Computed values

[HSE12s] In3HfSc2(1 1 0) (P4/mmm), 6.7 Å thin film: work function φ = 3.9 eV
[MACE-MPA-0 (machine-learned potential)] Ru2CoNb3Si3 (Amm2): atomic volume = 14 Å3/atom
[r²SCAN0] trirutile VTa2O6, Sb_Ta defect, 1/8 substitution (remark: not the ground state; doubtful): theoretical widest band gap in the vicinity of the Fermi level = 2.215 eV, theoretical electronic gap between occupied and empty levels = 2.215 eV
[rVV10] 1T-VS2 (P-3m1): mean density of states in a window of roughly ±0.4 eV centred on E_F = 0.631 states/eV per atom, degree of spin polarisation around E_F = 9.84 %, maximum local spin moment = 0.561 Bohr magnetons